Computed values

compound  symmetry  theory  net magnetization [μB/atom]
Ag12BiAl11Se12S12  No. 1  r2SCANh  0.00